Computed values

Task: estimate the r2SCAN meta-GGA result for an O atom (bonded to 2 In, 1 Ga and 1 Zn; 2.68 Å from the defect) at interstitial H (charge +1; as a hydroxyl; nearest metals Ga at 2.3 Å, Zn at 2.4 Å, Zn at 2.5 Å, Zn at 2.6 Å and In at 3.1 Å) in amorphous InGaZnO_x (In/Ga/Zn molar ratio 1/1/2) (remark: not checked against measurements; a learned potential made the glass; without the cell's charged background, about 0.2 eV higher per unit of positive charge; with the core hole its sign may differ).
Answer: initial-state O 1s binding-energy shift (relative to its element's mean in the defect-free film) 0.16 eV and initial-state O 1s binding-energy shift (relative to the same atom without the defect) 0.08 eV

Task: estimate the r2SCAN meta-GGA result for an O atom (bonded to 3 In and 1 Zn; 2.53 Å from the defect) at interstitial H (charge -1; as a hydroxyl; nearest metals In at 2.2 Å, Zn at 2.4 Å, Zn at 2.5 Å, In at 2.5 Å and In at 2.9 Å) in amorphous InGaZnO_x (In/Ga/Zn molar ratio 5/1/6) (remark: not checked against measurements; a learned potential made the glass; metals trap two of the electrons, and in HSE06 such forms are almost never as stable as charge +1; includes a lasting rearrangement of the glass; without the cell's charged background, about 0.2 eV higher per unit of positive charge; with the core hole its sign may differ).
Answer: initial-state O 1s binding-energy shift (relative to its element's mean in the defect-free film) 0.22 eV and initial-state O 1s binding-energy shift (relative to the same atom without the defect) -0.19 eV

Q: What does r2SCAN meta-GGA give for an O atom (bonded to 1 In, 1 Ga and 1 Zn; to 2 In, 1 Ga and 1 Zn without the defect; 2.62 Å from the defect) at interstitial H (charge -1; as H on metal; nearest metals Zn at 1.8 Å, In at 1.8 Å, In at 2.8 Å, Ga at 2.9 Å and In at 3.0 Å) in amorphous InGaZnO_x (In/Ga/Zn molar ratio 4/1/1) (remark: not checked against measurements; a learned potential made the glass; usually not the lowest form at this charge; without the cell's charged background, about 0.2 eV higher per unit of positive charge; with the core hole its sign may differ)?
A: The initial-state O 1s binding-energy shift (relative to its element's mean in the defect-free film) is 0.33 eV and the initial-state O 1s binding-energy shift (relative to the same atom without the defect) is -0.23 eV.

Task: estimate the r2SCAN meta-GGA result for an O atom (bonded to 1 In, 1 Ga and 2 Zn; 3.25 Å from the defect) at interstitial H (charge +1; as a hydroxyl; nearest metals Ga at 2.4 Å, Zn at 2.5 Å, Zn at 2.8 Å, Zn at 2.9 Å and Zn at 2.9 Å) in amorphous InGaZnO_x (In/Ga/Zn molar ratio 1/3/2) (remark: not checked against measurements; a learned potential made the glass; without the cell's charged background, about 0.2 eV higher per unit of positive charge; with the core hole its sign may differ).
Answer: initial-state O 1s binding-energy shift (relative to its element's mean in the defect-free film) 0.77 eV and initial-state O 1s binding-energy shift (relative to the same atom without the defect) 0.13 eV

Q: What does r2SCAN meta-GGA give for an O atom (bonded to 1 In, 1 Ga and 1 Zn; 2.50 Å from the defect) at interstitial H (charge -1; as H on metal; nearest metals Ga at 1.7 Å, In at 2.3 Å, Ga at 2.5 Å, Ga at 2.6 Å and Zn at 3.1 Å) in InGaZnO₄ quenched into the amorphous state at 270 K ps⁻¹ (remark: not checked against measurements; a learned potential made the glass; usually not the lowest form at this charge; without the cell's charged background, about 0.2 eV higher per unit of positive charge; with the core hole its sign may differ)?
A: The initial-state O 1s binding-energy shift (relative to its element's mean in the defect-free film) is 0.18 eV and the initial-state O 1s binding-energy shift (relative to the same atom without the defect) is -0.18 eV.

Q: What does r2SCAN meta-GGA give for an O atom (bonded to 2 Ga and 2 Zn; 2.75 Å from the defect) at an O vacancy holding one H (charge +1; as H on metal; the missing O was bonded to 2 Ga and 1 Zn; nearest metals Ga at 1.8 Å, Zn at 2.2 Å, Ga at 2.8 Å, Ga at 3.1 Å and Ga at 3.3 Å) in Ga-Zn-O in the amorphous phase (Ga:Zn at. ratio 2:1) (remark: not checked against measurements; a learned potential made the glass; without the cell's charged background, about 0.2 eV higher per unit of positive charge; with the core hole its sign may differ)?
A: The initial-state O 1s binding-energy shift (relative to its element's mean in the defect-free film) is 0.41 eV and the initial-state O 1s binding-energy shift (relative to the same atom without the defect) is -0.23 eV.

Task: estimate the r2SCAN meta-GGA result for an O atom (bonded to 2 Ga and 1 Zn; 3.89 Å from the defect) at interstitial H (charge -1; as H on metal; nearest metals Ga at 1.6 Å, Zn at 2.4 Å, Ga at 3.0 Å, Ga at 3.2 Å and Zn at 3.3 Å) in Ga-Zn-O in the amorphous phase (Ga:Zn at. ratio 1:1) (remark: not checked against measurements; a learned potential made the glass; usually not the lowest form at this charge; without the cell's charged background, about 0.2 eV higher per unit of positive charge; with the core hole its sign may differ).
Answer: initial-state O 1s binding-energy shift (relative to its element's mean in the defect-free film) 0.38 eV and initial-state O 1s binding-energy shift (relative to the same atom without the defect) -0.04 eV

Q: What does r2SCAN meta-GGA give for an O atom (bonded to 1 In and 2 Ga; to 2 In and 1 Ga without the defect; 3.94 Å from the defect) at an O vacancy (charge +2; the missing O was bonded to 1 In, 1 Ga and 2 Zn; nearest metals Zn at 2.3 Å, Zn at 2.3 Å, Ga at 2.9 Å, Ga at 3.2 Å and In at 3.7 Å) in amorphous InGaZnO_x (In/Ga/Zn molar ratio 4/2/3) (remark: not checked against measurements; a learned potential made the glass; includes a lasting rearrangement of the glass; without the cell's charged background, about 0.2 eV higher per unit of positive charge; with the core hole its sign may differ)?
A: The initial-state O 1s binding-energy shift (relative to its element's mean in the defect-free film) is -0.54 eV and the initial-state O 1s binding-energy shift (relative to the same atom without the defect) is -0.25 eV.

Q: What does r2SCAN meta-GGA give for an O atom (bonded to 3 In; 3.28 Å from the defect) at an O vacancy holding one H (charge +1; as H on metal; the missing O was bonded to 3 In; nearest metals In at 2.0 Å, In at 2.1 Å, In at 2.8 Å, In at 3.3 Å and In at 3.7 Å) in In-Zn-O in the amorphous phase (In:Zn at. ratio 2:1) (remark: not checked against measurements; a learned potential made the glass; without the cell's charged background, about 0.2 eV higher per unit of positive charge; with the core hole its sign may differ)?
A: The initial-state O 1s binding-energy shift (relative to its element's mean in the defect-free film) is -0.22 eV and the initial-state O 1s binding-energy shift (relative to the same atom without the defect) is 0.20 eV.

Task: estimate the r2SCAN meta-GGA result for an O atom (bonded to 1 In and 2 Ga; 3.05 Å from the defect) at an O vacancy (charge 0; the missing O was bonded to 3 In; nearest metals In at 1.7 Å, In at 1.8 Å, In at 2.2 Å, In at 3.2 Å and Ga at 3.6 Å) in amorphous InGaZnO_x (In/Ga/Zn molar ratio 3/1/1) (remark: not checked against measurements; a learned potential made the glass; with the core hole its sign may differ).
Answer: initial-state O 1s binding-energy shift (relative to its element's mean in the defect-free film) -0.07 eV and initial-state O 1s binding-energy shift (relative to the same atom without the defect) 0.12 eV

Task: estimate the r2SCAN meta-GGA result for an O atom (bonded to 3 In; 2.37 Å from the defect) at interstitial H (charge -1; as H on metal; nearest metals In at 1.8 Å, In at 2.0 Å, In at 2.5 Å, In at 3.3 Å and In at 3.7 Å) in amorphous form of In₂O₃ (remark: not checked against measurements; a learned potential made the glass; usually not the lowest form at this charge; without the cell's charged background, about 0.2 eV higher per unit of positive charge; with the core hole its sign may differ).
Answer: initial-state O 1s binding-energy shift (relative to its element's mean in the defect-free film) -0.50 eV and initial-state O 1s binding-energy shift (relative to the same atom without the defect) -0.36 eV

Task: estimate the r2SCAN meta-GGA result for an O atom (of a hydroxyl; neighbours Zn at 1.97 Å (which has 4 O), Zn at 2.18 Å (4 O), In at 2.20 Å (6 O); H at 0.974 Å; 0.97 Å from the defect) at interstitial H (charge -1; as a hydroxyl; nearest metals Zn at 2.5 Å, Zn at 2.6 Å, In at 2.7 Å, Ga at 3.0 Å and Zn at 3.0 Å) in amorphous InGaZnO_x (In/Ga/Zn molar ratio 1/3/6) (remark: not checked against measurements; a learned potential made the glass; it may ionize in a larger cell; metals trap two of the electrons, and in HSE06 such forms are almost never as stable as charge +1; includes a lasting rearrangement of the glass; without the cell's charged background, about 0.2 eV higher per unit of positive charge; with the core hole its sign may differ).
Answer: initial-state O 1s binding-energy shift (relative to its element's mean in the defect-free film) 0.81 eV and initial-state O 1s binding-energy shift (relative to the same atom without the defect) 1.02 eV

Q: What does r2SCAN meta-GGA give for an O atom (bonded to 3 In and 1 Zn; 3.99 Å from the defect) at interstitial H (charge -1; as H on metal; nearest metals In at 1.9 Å, In at 1.9 Å, In at 2.5 Å, In at 2.8 Å and Zn at 3.3 Å) in amorphous InGaZnO_x (In/Ga/Zn molar ratio 5/1/3) (remark: not checked against measurements; a learned potential made the glass; usually not the lowest form at this charge; without the cell's charged background, about 0.2 eV higher per unit of positive charge; with the core hole its sign may differ)?
A: The initial-state O 1s binding-energy shift (relative to its element's mean in the defect-free film) is -0.01 eV and the initial-state O 1s binding-energy shift (relative to the same atom without the defect) is 0.02 eV.

Q: What does r2SCAN meta-GGA give for an O atom (bonded to 4 Ga; 2.81 Å from the defect) at interstitial H (charge -1; as a hydroxyl; nearest metals Ga at 2.4 Å, Ga at 2.4 Å, In at 2.5 Å, In at 2.6 Å and Ga at 3.0 Å) in In-Ga-O in the amorphous phase (In:Ga at. ratio 1:5) (remark: not checked against measurements; a learned potential made the glass; metals trap two of the electrons, and in HSE06 such forms are almost never as stable as charge +1; without the cell's charged background, about 0.2 eV higher per unit of positive charge; with the core hole its sign may differ)?
A: The initial-state O 1s binding-energy shift (relative to its element's mean in the defect-free film) is -0.31 eV and the initial-state O 1s binding-energy shift (relative to the same atom without the defect) is -0.03 eV.

Task: estimate the r2SCAN meta-GGA result for an O atom (neighbours In at 2.09 Å (which has 6 O), In at 2.11 Å (6 O), In at 2.24 Å (5 O), In at 2.26 Å (6 O); 3.19 Å from the defect) at an O vacancy (charge +2; the missing O was bonded to 1 In and 2 Ga; nearest metals Ga at 1.9 Å, In at 2.5 Å, Ga at 2.7 Å, In at 3.4 Å and Ga at 3.5 Å) in In-Ga-O in the amorphous phase (In:Ga at. ratio 1:1) (remark: not checked against measurements; a learned potential made the glass; includes a lasting rearrangement of the glass; without the cell's charged background, about 0.2 eV higher per unit of positive charge; with the core hole its sign may differ).
Answer: initial-state O 1s binding-energy shift (relative to its element's mean in the defect-free film) 0.25 eV and initial-state O 1s binding-energy shift (relative to the same atom without the defect) 0.62 eV

Task: estimate the r2SCAN meta-GGA result for an O atom (neighbours Zn at 1.98 Å (which has 4 O), In at 2.06 Å (5 O), Zn at 2.07 Å (4 O), In at 2.17 Å (5 O); 3.47 Å from the defect) at an O vacancy (charge +2; the missing O was bonded to 1 In and 3 Zn; nearest metals Zn at 1.7 Å, In at 2.0 Å, Zn at 2.6 Å, Zn at 3.1 Å and Zn at 3.2 Å) in In-Zn-O in the amorphous phase (In:Zn at. ratio 1:3) (remark: not checked against measurements; a learned potential made the glass; without the cell's charged background, about 0.2 eV higher per unit of positive charge; with the core hole its sign may differ).
Answer: initial-state O 1s binding-energy shift (relative to its element's mean in the defect-free film) -0.51 eV and initial-state O 1s binding-energy shift (relative to the same atom without the defect) -0.42 eV